Calculations on Fe5O8 (C2/m) with r2SCAN+U yield a net moment of 0.31 μB per atom.